HSE06 on r2SCAN geometries run on InGaZnO4 in a low-density amorphous state at 5.24 g/cm³, In atom (bonded to 5 O at 2.05 to 2.18 Å), undefected host, quenched structure no. 7 (remark: such values missed their lab check, which had only other elements; a learned potential made the glass) finished: C_Q(¹¹⁵In) = -210 MHz